First-principles data

Within DFT-PBEsol, MgP₂Rb₄ (R3̄m) is found to have a theoretical Eg of 0.41 eV.

AgLiSe (F4̄3m) (same cell size and shape as LiAgTe) was studied in hybrid DFT (HSE06), where its theoretical Eg equals 0.28 eV.

AsBa₂NZn (P2₁/m) was studied in DD-RSH-CAM, where its theoretical Eg equals 1.49 eV.

Cs₂O₄Te (I4̄2m) was studied in hybrid DFT (HSE06), where its theoretical Eg equals 4.88 eV.